Calculated properties

PBE run on rock-salt lead monotelluride, biaxially strained by -1.5% in the (110) plane, cell otherwise fixed finished: mean nearest-neighbour (NN) spacing = 3.232 Å, shortest center-to-vertex distance in the Te coordination polyhedron = 3.232 Å, maximum first-shell bond length around tellurium = 3.257 Å
rev-vdW-DF2 run on WTi3SSe7 (space group P3m1, #156), at the lattice parameters of WMo3SSe7 finished: mean nearest-neighbour (NN) spacing = 2.513 Å, avg. NN distance at the Ti site (6 neighbors) = 2.513 Å
PBEsol run on Cu-Co-Pt-Al compound Cu2CoPtAl4 (space group Cmmm, #65), biaxially strained by +2% in the (100) plane, cell otherwise fixed finished: mean nearest-neighbour (NN) spacing = 2.554 Å, shortest center-to-vertex distance in the Pt coordination polyhedron = 2.626 Å, maximum first-shell bond length around platinum = 3.024 Å
PBEsol run on iron cobalt oxide Fe3Co2O5 (space group R-3m, #166), -1.5% axial strain along [0001] at fixed cross-section finished: mean nearest-neighbour (NN) spacing = 2.095 Å, shortest center-to-vertex distance in the Co coordination polyhedron = 2.085 Å, maximum first-shell bond length around cobalt = 2.103 Å
PBEsol run on ordered In0.2Ga0.8As0.4Sb0.6 (space group R3m, #160), at the lattice parameters of InGa4P2Sb3 finished: mean nearest-neighbour (NN) spacing = 2.514 Å, avg. NN distance at the As site (4 neighbors) = 2.521 Å
PBE run on ordered Ga0.5Al0.5N (space group P4/mmm, #123), -3% axial strain along [001] at fixed cross-section finished: mean nearest-neighbour (NN) spacing = 2.027 Å, shortest center-to-vertex distance in the Ga coordination polyhedron = 2.027 Å, maximum first-shell bond length around gallium = 2.088 Å
PBEsol run on ordered Ba0.5Sr0.5P2O6 (space group P2/m, #10), +0.75% shear deformation between [100] and [010] finished: mean nearest-neighbour (NN) spacing = 1.811 Å, shortest center-to-vertex distance in the Sr coordination polyhedron = 2.532 Å, maximum first-shell bond length around strontium = 2.556 Å
PBEsol run on Si3CO8 (space group C2, #5), biaxially strained by +1.5% in the (001) plane, cell otherwise fixed finished: mean nearest-neighbour (NN) spacing = 1.522 Å, shortest center-to-vertex distance in the O coordination polyhedron = 1.385 Å, maximum first-shell bond length around oxygen = 1.621 Å
PBEsol run on ordered Cd0.5Zn0.5Se (space group P3m1, #156), at the lattice parameters of CdZnS2 finished: mean nearest-neighbour (NN) spacing = 2.385 Å, avg. NN distance at the Se site (4 neighbors) = 2.430 Å
r2SCAN run on lanthanum lutetium aluminum oxide LaLuAl2O6 (space group P2_1/c, #14), at the lattice parameters of YLuAl2O6 finished: mean nearest-neighbour (NN) spacing = 1.837 Å, avg. NN distance at the La site (4 neighbors) = 2.319 Å
PBEsol run on PdAu (space group R-3m), +2.25% biaxial strain in the (10-10) plane, other dimensions held finished: mean nearest-neighbour (NN) spacing = 2.846 Å, shortest center-to-vertex distance in the Au coordination polyhedron = 2.846 Å, maximum first-shell bond length around gold = 2.893 Å
PBE run on yttrium aluminum oxide Y5Al3O12 (space group P-1, #2), at the lattice parameters of Al3In5O12 finished: mean nearest-neighbour (NN) spacing = 1.964 Å, Y-site bond distance averaged over the first neighbor shell = 2.295 Å
PBE run on Rh2Co4Ni (space group Imm2), -2.4% biaxial strain in the (100) plane, other dimensions held finished: mean nearest-neighbour (NN) spacing = 2.408 Å, shortest center-to-vertex distance in the Ni coordination polyhedron = 2.385 Å, maximum first-shell bond length around nickel = 2.713 Å
PBEsol run on MoSe2 (molybdenum(IV) selenide), sheet, uniaxial strain of +2.4% in the sheet plane, transverse to the shortest primitive vector finished: mean nearest-neighbour (NN) spacing = 2.515 Å, thickness d from the bottommost to the topmost atom = 3.306 Å, shortest center-to-vertex distance in the Mo coordination polyhedron = 2.515 Å, maximum first-shell bond length around molybdenum = 2.534 Å, in-plane strain perpendicular to the loading direction = -0.469 %
PBEsol run on Al5BN3P3 (space group Cm, #8), at the lattice parameters of Ga5BN3P3 finished: mean nearest-neighbour (NN) spacing = 1.963 Å, Al-site bond distance averaged over the first neighbor shell = 2.136 Å
PBE run on Ag-Cu-Au-Sn compound AgCuAu2Sn2 (space group Immm, #71), +1.5% axial strain along [001] at fixed cross-section finished: mean nearest-neighbour (NN) spacing = 2.799 Å, shortest center-to-vertex distance in the Sn coordination polyhedron = 2.812 Å, maximum first-shell bond length around tin = 3.134 Å
PBE run on CoCu2 (space group C2/m), on the lattice of PtCu2 finished: mean nearest-neighbour (NN) spacing = 2.531 Å, avg. NN distance at the Co site (12 neighbors) = 2.651 Å
PBE run on YCI, sheet, +1.2% biaxial strain in its plane finished: mean nearest-neighbour (NN) spacing = 2.265 Å, thickness d from the bottommost to the topmost atom = 6.883 Å, shortest center-to-vertex distance in the C coordination polyhedron = 1.325 Å, maximum first-shell bond length around carbon = 1.325 Å
PBEsol run on BiInSb4Te9, sheet, -0.8% biaxial strain in its plane finished: mean nearest-neighbour (NN) spacing = 2.979 Å, thickness d from the bottommost to the topmost atom = 7.456 Å, shortest center-to-vertex distance in the Sb coordination polyhedron = 2.914 Å, maximum first-shell bond length around antimony = 3.164 Å
PBE run on ZnGeN2 (space group P3m1), +2.4% biaxial strain in the (10-10) plane, other dimensions held finished: mean nearest-neighbour (NN) spacing = 1.911 Å, shortest center-to-vertex distance in the Zn coordination polyhedron = 2.010 Å, maximum first-shell bond length around zinc = 2.201 Å
PBEsol run on Mg-Cu-Cd compound Mg2CuCd (space group Fm-3m, #225), at the lattice parameters of Mg2AuCd finished: mean nearest-neighbour (NN) spacing = 2.884 Å, avg. NN distance at the Cu site (8 neighbors) = 2.884 Å
PBEsol run on ordered GeTe0.25Se0.75 (space group R3m, #160), +3.6% axial strain along [0001] at fixed cross-section finished: mean nearest-neighbour (NN) spacing = 2.669 Å, shortest center-to-vertex distance in the Ge coordination polyhedron = 2.645 Å, maximum first-shell bond length around germanium = 3.151 Å
rev-vdW-DF2 run on Ti3MoS2Se6 (space group P3m1, #156), at the lattice parameters of W3MoS2Se6 finished: mean nearest-neighbour (NN) spacing = 2.490 Å, avg. NN distance at the Ti site (6 neighbors) = 2.509 Å
PBEsol run on iridium molybdenum selenide IrMoSe4, sheet finished: mean nearest-neighbour (NN) spacing = 2.518 Å, thickness d from the bottommost to the topmost atom = 3.409 Å, lattice constant a = 3.478 Å, lattice constant b = 5.710 Å, Se-site bond distance averaged over the first neighbor shell = 2.582 Å